Simulation summary

r²SCAN+SOC run on GaAl3N2P2 in P3m1 finished: energy of formation = -0.63 eV/atom
rSCAN run on Ti2Hf2CN3 in Imm2, No. 44 (remark: doubtful: it includes the strain energy of another functional's geometry) finished: energy of formation = -1.79 eV/atom
PET-OMAD-S (machine-learned potential) run on Ge2MgS2Te in P3m1 finished: energy of formation = -0.50 eV/atom
GGA-PBEsol run on yttrium oxytelluride in P-3m1, No. 164 finished: energy of formation = -2.96 eV/atom